Computed values

Formula	Symmetry	Case	Functional	N(E) within ~0.4 eV of EF [states/eV per atom]
Ca2Pd3Ga	R-3m	neutral Ga-on-Pd antisite, 24-atom cell	HSE06	0.325
MgZr2Rh	P4mm, no. 99	-	r²SCAN	0.548
TiCuGeSi	P4/nmm, no. 129	neutral missing silicon atom, 32-atom cell	HSE06	0.377
Hf2PdGe2	P4/mbm, no. 127	germanium-site aluminum, 1 in 12	WC	0.412